Simulation summary

Formula	Theory	Remark	Distance to the nearest Ti atom (at the easiest hop's saddle) [Å]	Height above the clean surface's outermost atom (at the easiest hop's saddle) [Å]	Magnitude of its Hirshfeld spin moment (at the easiest hop's saddle) [μB]
a single Au adatom on Ti(0001) under 3% of biaxial compression	PBEsol	the program warned about an electronic state; the clean slab's structure differs between functionals	2.58	1.59	0.00